{"compound": "PbZnTi2O6", "space_group": "C2/c, monoclinic", "method": "r²SCAN", "electron effective mass along a direction 3° from [001] [mₑ]": 1.6, "electron eff. mass (3° off the (100) normal) [mₑ]": 3.4, "electron effective mass along the b axis [mₑ]": 6.1}
{"compound": "RbP5", "space_group": "Pmc21", "method": "r2SCAN+rVV10", "electron effective mass me* along the c direction [mₑ]": 0.51, "conduction-band effective mass along a [mₑ]": 1.5, "electron effective mass along the b axis [mₑ]": 2.2}
{"compound": "defect chalcopyrite HgAl2Se4", "space_group": "I-4, tetragonal", "method": "r²SCAN", "me* (∥ ab) [mₑ]": 0.18, "electron effective mass me* along the c direction [mₑ]": 0.33}
{"compound": "ordered ZnTe0.2Se0.8", "space_group": "I-4m2, tetragonal", "method": "r²SCAN", "me* (∥ ab) [mₑ]": 0.13, "electron effective mass me* along the c direction [mₑ]": 0.13}
{"compound": "Cs4KNaSb2", "space_group": "P-6m2, hexagonal", "method": "r2SCAN+rVV10", "me* (∥ ab) [mₑ]": 0.19, "electron effective mass me* along the c direction [mₑ]": 0.24}
{"compound": "silver oxide", "space_group": "Ibam, orthorhombic", "measured": "Ag2O (Pn-3m): electron mass 0.7 m_e", "method": "r²SCAN", "electron effective mass me* along the c direction [mₑ]": 0.66, "conduction-band effective mass along a [mₑ]": 0.97, "electron effective mass along the b axis [mₑ]": 0.99}
{"compound": "Co3TeO6", "space_group": "R3", "method": "r2SCAN+U", "me* (∥ ab) [mₑ]": 0.41, "electron effective mass me* along the c direction [mₑ]": 0.45}
{"compound": "Ca4Al2Si2O11", "space_group": "C2, monoclinic", "method": "r²SCAN", "me* at 2° from a [mₑ]": 0.47, "electron effective mass along the b axis [mₑ]": 0.48, "electron effective mass at 2° from the normal to the ab plane [mₑ]": 0.68}
{"compound": "Li2HfZrO2N2", "space_group": "P4/mmm, tetragonal", "method": "r²SCAN", "me* (∥ ab) [mₑ]": 0.057, "electron effective mass me* along the c direction [mₑ]": 13}
{"compound": "2H-molybdenum disulfide", "space_group": "P6_3/mmc, hexagonal", "measured": "MoS2 (P63/mmc): electron mass 0.85 m_e (approximate, electron-doped surface layer, density of order 1e13 cm-2, ARPES)", "method": "r2SCAN+rVV10", "me* (∥ ab) [mₑ]": 0.66, "electron effective mass me* along the c direction [mₑ]": 0.72}
{"compound": "AlVO4-type AlPO4", "space_group": "P-1", "method": "r²SCAN", "electron effective mass at 13° from [110] [mₑ]": 0.49, "conduction-band effective mass normal to that direction [mₑ]": 0.51}
{"compound": "CuHg2NiF8", "space_group": "P-1, triclinic", "method": "r2SCAN+U", "electron effective mass at 17° from [1−10] [mₑ]": 0.51, "electron effective mass at 13° from [011] [mₑ]": 0.61, "electron effective mass at 11° from [11−1] [mₑ]": 0.71}
{"compound": "Tl3PbNi2F9", "space_group": "P-3m1, trigonal", "method": "r2SCAN+U", "me* (∥ ab) [mₑ]": 0.88, "electron effective mass me* along the c direction [mₑ]": 0.71}
{"compound": "DyBi2O4Cl", "space_group": "P4/mmm, tetragonal", "method": "r²SCAN", "me* (∥ ab) [mₑ]": 0.25, "electron effective mass me* along the c direction [mₑ]": 0.45}
{"compound": "RhPS4", "space_group": "P-1", "method": "r2SCAN+rVV10", "electron effective mass at 12° from [111] [mₑ]": 0.76, "electron effective mass at 15° from [1−10] [mₑ]": 1.0, "electron effective mass at 6° from [11−1] [mₑ]": 3.4}
{"compound": "V3O2F6", "space_group": "P-1, triclinic", "method": "r2SCAN+U", "me* at 22° from a [mₑ]": 4.0, "electron effective mass at 19° from [1−10] [mₑ]": 9.4, "electron effective mass at 5° from the normal to the ab plane [mₑ]": 48}
{"compound": "K3PmHo2S6", "space_group": "C2/m, monoclinic", "method": "r2SCAN+rVV10", "electron effective mass along the b axis [mₑ]": 0.50, "conduction-band effective mass along a [mₑ]": 0.50, "effective mass of electrons along the ab-plane normal [mₑ]": 0.72}
{"compound": "BaCr(PO4)2", "space_group": "P-3", "method": "r2SCAN+U", "me* (∥ ab) [mₑ]": 1.6, "electron effective mass me* along the c direction [mₑ]": 27}
{"compound": "LiGaI3", "space_group": "P2_1/m, monoclinic", "method": "r2SCAN+rVV10", "electron effective mass along the b axis [mₑ]": 0.97, "electron effective mass along a direction 14° from [001] [mₑ]": 1.1, "electron eff. mass (14° off the (100) normal) [mₑ]": 5.5}
{"compound": "AuInS2", "space_group": "P2/c", "method": "r²SCAN", "electron eff. mass (12° off the (100) normal) [mₑ]": 0.19, "electron effective mass along a direction 12° from [001] [mₑ]": 0.26, "electron effective mass along the b axis [mₑ]": 0.47}
{"compound": "NaH3", "space_group": "C2/m, monoclinic", "method": "r2SCAN+rVV10", "electron effective mass at 10° from [10−1] [mₑ]": 0.52, "electron effective mass at 20° from [101] [mₑ]": 0.73, "electron effective mass along the b axis [mₑ]": 0.79}
{"compound": "FrTi2Cl7", "space_group": "P2_1/m, monoclinic", "method": "r2SCAN+U+rVV10", "electron effective mass me* along the c direction [mₑ]": 9.7}
{"compound": "Rb3Na2Cl3F2", "space_group": "I4/mmm, tetragonal", "method": "r2SCAN+rVV10", "me* (∥ ab) [mₑ]": 0.51, "electron effective mass me* along the c direction [mₑ]": 0.42}
{"compound": "K2AgSbS4", "space_group": "Pnn2, orthorhombic", "method": "r2SCAN+rVV10", "electron effective mass along the b axis [mₑ]": 0.52, "electron effective mass me* along the c direction [mₑ]": 0.54, "conduction-band effective mass along a [mₑ]": 0.54}